Calculated properties

r²SCAN predicts that ZnAuPt₄ in P4/mmm, tetragonal has an average imaginary part of the interband relative permittivity (800–2500 nm) of 40.

r²SCAN predicts that MgEr₂Ge₂ in P4/mbm, tetragonal has an average imaginary part of the interband relative permittivity (800–2500 nm) of 17.

r²SCAN+rVV10 predicts that In₃Se in Imm2, orthorhombic has an average imaginary part of the interband relative permittivity (800–2500 nm) of 24.

r²SCAN gives TmB₂C₂ in P4/mbm, tetragonal an average imaginary part of the interband relative permittivity (800–2500 nm) of 8.4.

r²SCAN gives RuSc₂Ge₂ in P4/mbm, tetragonal an average imaginary part of the interband relative permittivity (800–2500 nm) of 18.

r²SCAN gives Au5In in R32 an average imaginary part of the interband relative permittivity (800–2500 nm) of 37.

r²SCAN gives Al₉Ir₂Ca in I4₁/amd, tetragonal an average imaginary part of the interband relative permittivity (800–2500 nm) of 39.

r²SCAN gives Ir₂Y₆Ge in Immm, orthorhombic an average imaginary part of the interband relative permittivity (800–2500 nm) of 35.

r²SCAN gives MoHf₄Ge₃ in I4/mcm, tetragonal an average imaginary part of the interband relative permittivity (800–2500 nm) of 37.

r²SCAN predicts that NiTiB₃ in Cmcm, orthorhombic has an average imaginary part of the interband relative permittivity (800–2500 nm) of 27.

r²SCAN predicts that GdNi2P2 in I4/mmm has an average imaginary part of the interband relative permittivity (800–2500 nm) of 27.

r²SCAN gives GaIr₃La₂ in R3̄m, rhombohedral an average imaginary part of the interband relative permittivity (800–2500 nm) of 37.

r²SCAN gives Y₆C₂ON₂ in C2/m, monoclinic an average imaginary part of the interband relative permittivity (800–2500 nm) of 8.8.

r²SCAN gives Al₈Co₂Yb in Pbam, orthorhombic an average imaginary part of the interband relative permittivity (800–2500 nm) of 35.

r²SCAN gives Au₅Ag₃ in Pmm2, orthorhombic an average imaginary part of the interband relative permittivity (800–2500 nm) of 20.

r²SCAN gives IrRh₂ScB in P4/mmm, tetragonal an average imaginary part of the interband relative permittivity (800–2500 nm) of 17.

r²SCAN predicts that NbNiAu in P-6m2 has an average imaginary part of the interband relative permittivity (800–2500 nm) of 25.

r²SCAN predicts that ordered Ta₂.₅Nb₀.₅C₂ in C2/m, monoclinic has an average imaginary part of the interband relative permittivity (800–2500 nm) of 34.

r²SCAN gives Al₂Sc₆CO in Fm3̄m, cubic an average imaginary part of the interband relative permittivity (800–2500 nm) of 8.3.

r²SCAN gives Pt₃Ca in R3̄m, rhombohedral an average imaginary part of the interband relative permittivity (800–2500 nm) of 51.

r²SCAN gives Al₄RhCaSi₂ in P4/mmm, tetragonal an average imaginary part of the interband relative permittivity (800–2500 nm) of 24.

r²SCAN gives SnPt₆Hf in P4/mmm, tetragonal an average imaginary part of the interband relative permittivity (800–2500 nm) of 24.

r²SCAN predicts that Al₂Cu₂Ni in C2/c, monoclinic has an average imaginary part of the interband relative permittivity (800–2500 nm) of 28.

r²SCAN gives PtIrCo₆ in P6̄m2, hexagonal an average imaginary part of the interband relative permittivity (800–2500 nm) of 37.